DFT results

Crystal  Symmetry  System  Functional  Remark  Result
Y4ZnAl3  P4/mmm, No. 123  -  r²SCAN  -  density of states within about 0.2 eV of the Fermi energy 0.437 states/eV per atom
Ni4Au  C2/m, No. 12  -  PBEsol+SOC  -  density of states within about 0.2 eV of the Fermi energy 1.609 states/eV per atom; highest spin moment of any atom 0.661 μB; max. abs. orbital moment on a single atom 0.057 μB
Ta2WZrC4  Cmmm, No. 65  -  PBEsol  -  density of states within about 0.2 eV of the Fermi energy 0.300 states/eV per atom; arithmetic mean of the Voigt and Reuss shear moduli 223.1 GPa; modulus of elasticity (Hill average) 545.9 GPa; νH 0.223; aggregate compressional wave velocity VP 6.993 km/s; shear sound speed (polycrystalline) 4.174 km/s
Ca2Zn3La  P4/mmm  -  WC  -  density of states within about 0.2 eV of the Fermi energy 0.848 states/eV per atom
V5Cu  Cmmm, No. 65  -  HSE06  -  density of states within about 0.2 eV of the Fermi energy 0.674 states/eV per atom
Zr3Ti3SiAs2  P-62m, No. 189  -  AM05  -  density of states within about 0.2 eV of the Fermi energy 0.430 states/eV per atom
In3Se  R-3m, No. 166  -  LAK  -  density of states within about 0.2 eV of the Fermi energy 0.344 states/eV per atom; Fermi velocity averaged over the Fermi surface 8.145 10⁵ m/s
AlSe  Fm-3m, No. 225  -  mTASK  -  density of states within about 0.2 eV of the Fermi energy 0.398 states/eV per atom; Fermi velocity averaged over the Fermi surface 9.101 10⁵ m/s
Mo4PdSi5  P4/mmm, No. 123  in the unit cell of Ru4PdSi5  PBEsol  doubtful  density of states within about 0.2 eV of the Fermi energy 0.884 states/eV per atom
Sc2Cu2C  R-3m, No. 166  in the unit cell of Sc2Ag2C  PBEsol  -  density of states within about 0.2 eV of the Fermi energy 0.486 states/eV per atom; Drude ħω_p (rms average over x, y and z) 3.087 eV; Drude plasma frequency for light polarized in the basal plane 3.521 eV; Drude plasma frequency for light polarized along c 1.946 eV; ρ × λ (directional average) 19.20 10⁻¹⁶ Ω m²; ρλ figure of merit for basal-plane transport 15.17 10⁻¹⁶ Ω m²
L12 TiPd3  Pm-3m  +1% biaxial strain in the (001) plane  WC  -  density of states within about 0.2 eV of the Fermi energy 0.607 states/eV per atom; Fermi velocity averaged over the Fermi surface 2.018 10⁵ m/s; strain energy Es 2.818 meV per atom; average in-plane stress (σxx + σyy)/2 (tensile > 0) 2.790 GPa
V  Im-3m, No. 229  uniaxial [111] strain of -0.75%  TASK  doubtful: the average over energy may be far from the value at the Fermi level itself, and can even change the other way  density of states within about 0.2 eV of the Fermi energy 1.593 states/eV per atom
InCu2Bi  Pmmn, No. 59  -  r²SCAN  -  density of states within about 0.2 eV of the Fermi energy 0.337 states/eV per atom
VFeSb  P63/mmc, No. 194  uniaxial [1-100] strain of +3%  HISS  -  density of states within about 0.2 eV of the Fermi energy 0.370 states/eV per atom
Hf2ZrSeTe5  P3m1  -  LDA  -  density of states within about 0.2 eV of the Fermi energy 0.304 states/eV per atom
PtPdSi  F-43m, No. 216  -  HSE06  -  density of states within about 0.2 eV of the Fermi energy 0.363 states/eV per atom; Fermi velocity averaged over the Fermi surface 7.896 10⁵ m/s